## hydroxyl-covered monoclinic ZrO₂(-111) with 4.5 bridged OH groups per nm², band of the antisymmetric Si-C stretch of CH3 bonded to Si (mixed with the rock of CH3 bonded to Si; one mode per cell) at the reacting site after the step O-H* + SiMe3(NMe2) → O-SiMe3* + HNMe2, cell covering 1.3 square nanometres
DFT (PBEsol) results
remark: not checked against measurements; the product may have lower forms; rough, from few k-points
infrared intensity (per cell, summed over both in-plane directions): 2.6 km/mol

## amorphous SiO₂ surface with 4.1 OH groups per nm², band of the rock of CH3 bonded to N (mixed with the bend of OH bonded to Si; umbrella of CH3 bonded to Si; the higher in wavenumber of 2 such; 2 modes per cell) at the reacting site after the step O-H* + SiMe3(NMe2) → O-SiMe2(NMe2)* + CH4, cell covering 1.5 square nanometres
rev-vdW-DF2 results
remark: not checked against measurements; one small patch, and a learned potential made the glass; the product may have lower forms
infrared intensity (per cell, field normal to the surface): 33 km/mol

## H-covered 3C-SiC(001)-2×1, band of the Si-H stretch of SiH bonded to two C and Si (2 modes per cell) at the reacting site before the step CH3(g) + H* → CH4(g) (at a surface Si atom), cell covering 1.5 square nanometres
rev-vdW-DF2 results
remark: not checked against measurements
infrared intensity (per cell, field normal to the surface): 23 km/mol

## (NH₂ + H)/AlN(10-10) at full coverage (one NH₂ atop each surface Al, one H atop each surface N), band of the antisymmetric N-H stretch of weakly hydrogen-bonded NH2 bonded to Al (2 modes per cell) at the reacting site before the step N-H* + SiMe3(NMe2) → N-SiMe3* + HNMe2, cell covering 0.9 square nanometres
rev-vdW-DF2 results
remark: not checked against measurements
infrared intensity (per cell, field normal to the surface): 0.7 km/mol

## hydroxylated MgO(111), with 13.1 bridging OH per nm², band of the bend of OH bonded to three Mg (the lower in wavenumber of 2 such; 2 modes per cell) at the reacting site after the step O-H* + HfCl4 → O-HfCl3* + HCl, 0.9 nm² cell
DFT (PBEsol) results
remark: not checked against measurements; the product may have lower forms; less sure, as it couples to atoms that were held
infrared intensity (per cell, field normal to the surface): 20 km/mol

## hydrogen-terminated Si(001) 2×1 surface, band of the wag of GeH2 bonded to two Si (mixed with the twist of GeH2 bonded to two Si; 2 modes per cell) at the reacting site before the step H* + H* → H2(g) (with one atom from each of two neighbouring top atoms that aren't dimerised (GeH-H and GeH-H); each site atom also has an outer H), cell covering 2.4 square nanometres
rev-vdW-DF2 results
remark: not checked against measurements
infrared intensity (per cell, field normal to the surface): 0.0 km/mol

## β-Si3N4(0001) with 6.0 NH2 and 6.0 NH per nm², band of the antisymmetric N-H stretch of weakly hydrogen-bonded NH2 bonded to Hf and Si (one mode per cell) at the reacting site after the step N-HfCl3* + NH3 → N-HfCl2(NH2)* + HCl (earlier: HfCl4 binds at N-H and loses Cl as HCl), 1.5 nm² cell
DFT (PBEsol) results
remark: not checked against measurements; the product may have lower forms; rough, from few k-points
infrared intensity (per cell, summed over both in-plane directions): 100 km/mol

## clean (-111) facet of m-HfO₂, band of the antisymmetric C-H stretch of CH3 bonded to N (the lower in wavenumber of 2 such; one mode per cell) at the reacting site after the step SiMe3(NMe2) → SiMe3* + NMe2*, cell covering 1.3 square nanometres
DFT (PBEsol) results
remark: not checked against measurements; the product may have lower forms
infrared intensity (per cell, field normal to the surface): 11 km/mol

## hydroxylated α-Al₂O₃(0001) with a bridging OH density of 15.3 nm⁻², band of the bend of OH bonded to two Al (the 2nd highest in wavenumber of 3 such; one mode per cell) at the reacting site before the step O-H* + HfCl4 → O-HfCl3* + HCl, cell covering 1.4 square nanometres
DFT (PBEsol) results
remark: not checked against measurements; less sure, as it couples to atoms that were held; rough, from few k-points
infrared intensity (per cell, summed over both in-plane directions): 13 km/mol

## hydroxylated tetragonal SrTiO3(001), SrO-ended, with 3.3 OH that bridge two Sr and 3.3 lattice OH per nm², band of the O-H stretch of OH bonded to two Sr (4 modes per cell), cell covering 1.2 square nanometres
rev-vdW-DF2 results
remark: not checked against measurements; the real surface's full reconstruction is left out
infrared intensity (per cell, field normal to the surface): 23 km/mol

## clean Ru(0001), band of the wag of CH2 bonded to C and S (mixed with the rock of CH3 bonded to C; one mode per cell) at the reacting site after the step EtSH → SEt* + H* (EtSH dissociates at a bond to H), cell covering 1.0 square nanometres
r²SCAN+rVV10 results
remark: not checked against measurements; the product may have lower forms
infrared intensity (per cell, field normal to the surface): 9.7 km/mol

## H-covered In0.5Ga0.5P(001)-2×2, band of the symmetric P-H stretch of PH2 bonded to P (one mode per cell) at the reacting site after the step PH3(g) + H* → PH2* + H2(g) (at a surface P atom; with one H on each dimer), cell covering 1.3 square nanometres
r²SCAN+rVV10 results
remark: not checked against measurements; the product may have lower forms
infrared intensity (per cell, field normal to the surface): 6.7 km/mol

## Ge(100)-(2×1), with one OH and one H on each dimer, and every OH on the same side of the row, band of the Hf-O stretch of O bonded to Ge and Hf (mixed with the Ge-O stretch of O bonded to Ge and Hf; one mode per cell) at the reacting site after the step O-H* + HfCl4 → O-HfCl3* + HCl, 1.3 nm² cell
r²SCAN+rVV10 results
remark: not checked against measurements; this method's intensities are noisy on Si and Ge, and weak ones by twofold or more; the product may have lower forms
infrared intensity (per cell, field normal to the surface): 140 km/mol

## clean Si0.5Ge0.5(001)-2×1, band of the Si-H stretch of SiH bonded to two Ge and Si (one mode per cell) at the reacting site after the step SiH4(g) → SiH3* + H* (at the two atoms of one dimer (bare Si and bare Si)), cell covering 2.5 square nanometres
r²SCAN+rVV10 results
remark: not checked against measurements; this method's intensities are noisy on Si and Ge, and weak ones by twofold or more; the product may have lower forms
infrared intensity (per cell, field normal to the surface): 13 km/mol